PtRaAsO<sub>6</sub> (P312, #149) by HSE06 => theoretical minimum vertical gap between the valence and conduction bands 0.97 eV